Simulation summary

Ir3NiSr2As4 (P-4m2, #115) was studied in r2SCAN, where its bare intraband plasma frequency ħω_p equals 3.92 eV, its unscreened plasma energy (minimum over polarisation directions) equals 2.37 eV, its lowest bulk plasmon energy equals 16.91 eV, its plasmonic FOM (−Re ε/Im ε) at 633 nm equals 0.36, its solar absorptance αs (opaque) equals 43 % and its T_vis of a 10 nm film equals 42 %. Within HSE06, FeCo3La4O12 (P-1, #2) is found to have a max. abs. magnetic moment per Fe atom (within atomic spheres) of 3.96 μB, a max. abs. magnetic moment per Co atom (within atomic spheres) of 3.04 μB and a max. abs. magnetic moment per O atom (within atomic spheres) of 0.14 μB. Within r2SCAN+U, MnZnSrF6 (P312, #149) is found to have an average volume of strontium atoms by Bader partitioning of 17.8 Å^3, an average volume of zinc atoms by Bader partitioning of 8.5 Å^3, an average volume of manganese atoms by Bader partitioning of 10.0 Å^3 and an average volume of fluorine atoms by Bader partitioning of 16.0 Å^3. Within r2SCAN, In6LaCa (P4/mmm, #123) is found to have an orbital-resolved DOS at EF for Ca 3d (eV⁻¹ per Ca atom) of 0.45, an orbital-resolved DOS at EF for La 5d (eV⁻¹ per La atom) of 0.74, an orbital-resolved DOS at EF for La 4f (eV⁻¹ per La atom) of 0.16, an orbital-resolved DOS at EF for In 5s (eV⁻¹ per In atom) of 0.11 and an orbital-resolved DOS at EF for In 5p (eV⁻¹ per In atom) of 0.36. Within r2SCAN, AgNiSe3 (C2/m) is found to have an elastic stiffness constant C44 of 17.8 GPa, an elastic stiffness constant C55 of 20.7 GPa, an elastic stiffness constant C66 of 25.7 GPa, an elastic stiffness constant C15 of 0.3 GPa, an elastic stiffness constant C25 of -3.9 GPa and an elastic stiffness constant C35 of -0.2 GPa. Within r2SCAN, Ru6NbHf5 (Immm, #71) is found to have a L* (CIELAB colour) of 77, a CIE a* of 1, a CIELAB b* (+ yellow, − blue) of 1 and a chroma (C*ab) of 2. Within r2SCAN, NbLi7O6 (R3, #146) is found to have a hole effective mass in the ab plane of 5.8 mₑ and a m*h,∥c of 1.0 mₑ. In2Zr4CN (P-3m1, #164) was studied in r2SCAN, where its ε2^inter(3 eV) equals 11 and its ε2^inter(5 eV) equals 9.7.